DFT (PBE) run on ordered Hf₀.₂₅Zr₀.₇₅O₂ (Amm2, No. 38), neutral hafnium antisite on the zirconium site (site 2 of 2), 24-atom simulation cell finished: mean radial shift ⟨Δr⟩ of the defect's first neighbours (negative if inward) = -0.018 Å, greatest distance moved by any host atom = 0.018 Å
DFT (PBEsol) run on ordered In₀.₅GaAl₀.₅O₃ (Cm, No. 8), neutral missing gallium atom (4-fold site), 30-atom simulation cell finished: mean radial shift ⟨Δr⟩ of the defect's first neighbours (negative if inward) = 0.022 Å, greatest distance moved by any host atom = 0.324 Å
DFT (PBE) run on ordered Zr₀.₅Ti₀.₅N (R-3m, No. 166), neutral missing zirconium atom, 28-atom simulation cell finished: mean radial shift ⟨Δr⟩ of the defect's first neighbours (negative if inward) = 0.042 Å, greatest distance moved by any host atom = 0.139 Å
DFT (PBE) run on Hg₂AsI (R3m, No. 160), neutral mercury antisite on the iodine site, 28-atom simulation cell finished: mean radial shift ⟨Δr⟩ of the defect's first neighbours (negative if inward) = 0.237 Å, greatest distance moved by any host atom = 0.262 Å
DFT (PBEsol) run on iridium oxide (Cmmm, No. 65), neutral missing iridium atom (site 2 of 2), +1% biaxial strain in the (110) plane, 24-atom supercell finished: mean radial shift ⟨Δr⟩ of the defect's first neighbours (negative if inward) = 0.180 Å, greatest distance moved by any host atom = 0.243 Å
DFT (PBEsol) run on GST124 (R-3m, No. 166), neutral missing germanium atom, 28-atom simulation cell finished: mean radial shift ⟨Δr⟩ of the defect's first neighbours (negative if inward) = -0.080 Å, greatest distance moved by any host atom = 0.380 Å
DFT (PBEsol) run on Ge₂SiC (Cm, No. 8), neutral missing germanium atom (next to 4 Ge), 32-atom simulation cell finished: mean radial shift ⟨Δr⟩ of the defect's first neighbours (negative if inward) = -0.278 Å, greatest distance moved by any host atom = 0.457 Å
DFT (PBEsol) run on IrNiAs (P4/nmm, No. 129), neutral iridium antisite on the arsenic site, 24-atom simulation cell finished: mean radial shift ⟨Δr⟩ of the defect's first neighbours (negative if inward) = 0.055 Å, greatest distance moved by any host atom = 0.143 Å
DFT (PBEsol) run on ScLaBiFeO6 (R3), neutral O vacancy (4-fold site), 30-atom cell (remark: not the ground state) finished: mean radial shift ⟨Δr⟩ of the defect's first neighbours (negative if inward) = 0.037 Å, greatest distance moved by any host atom = 1.310 Å
DFT (PBE) run on WMoN2 (Pmm2), neutral N vacancy (next to 2 Mo and 4 W), 32-atom cell finished: mean radial shift ⟨Δr⟩ of the defect's first neighbours (negative if inward) = -0.025 Å, greatest distance moved by any host atom = 0.057 Å
DFT (PBE) run on In4PAs3 (Cmm2), neutral P vacancy, 32-atom cell finished: mean radial shift ⟨Δr⟩ of the defect's first neighbours (negative if inward) = -0.130 Å, greatest distance moved by any host atom = 0.527 Å
DFT (PBE) run on Au₂Pb (Fd-3m, No. 227), neutral missing gold atom, 24-atom simulation cell finished: mean radial shift ⟨Δr⟩ of the defect's first neighbours (negative if inward) = -0.060 Å, greatest distance moved by any host atom = 0.069 Å